formula & space group & system & theory & remark & result \\
\hline
3C-carborundum & F$\bar{4}$3m, cubic & copper-for-carbon substitution, q = +2, 1 unpaired spin, without phonon-carrier scattering & r2SCAN + T-matrix and Boltzmann transport & this method missed its lab check on dopants that give free carriers; the defect's scattering is probably a little low; leaves out scattering by the defect's spin or reorientation; may not be converged in the phonon mesh; rough, as it's largely extrapolated to long waves; rough, as its electronic state depends on the k-points & lattice part of the thermal conductivity at 300 K with 1 × 10²¹ defects per cm³ 41.6 W/mK \\
α-gallia & - & phosphorus-for-oxygen substitution, charge state +5, off-site P (interstitial–vacancy-like), free-carrier scattering neglected, directionally averaged & HSE06 (partly with r2SCAN force constants) + T-matrix and Boltzmann transport & the same calculation in r2SCAN missed its lab check on dopants that give free carriers; the defect's scattering is probably a little low & lattice thermal conductivity at 300 K for a defect concentration of 1 × 10¹⁷ cm⁻³ 14.7 W/mK; 300 K lattice thermal conductivity at a defect density of 1E18 cm-3 14.6 W/mK; lattice thermal conductivity at 300 K for a defect concentration of 1 × 10¹⁹ cm⁻³ 13.5 W/mK; lattice contribution to the thermal conductivity at 300 K with 1 × 10²⁰ defects per cm³ 9.21 W/mK; lattice part of the thermal conductivity at 300 K with 1 × 10²¹ defects per cm³ 4.20 W/mK \\
aluminium nitride & - & platinum interstitial defect, uncharged defects, concentration 1×10^20 cm^-3 & HSE06 (partly with r2SCAN force constants) + T-matrix and Boltzmann transport & the same calculation in r2SCAN missed its lab check & phonon thermal conductivity normal to the c-axis at 300 K 74.4 W/mK; κ$_{L}$ ∥ c at 300 K 82.1 W/mK \\